Simulation summary

crystal & space group & method & atomic volume [Å3/atom] \\
\hline
PtNi$_6$Sb & P-6m2, no. 187 & r²SCAN & 12.2 \\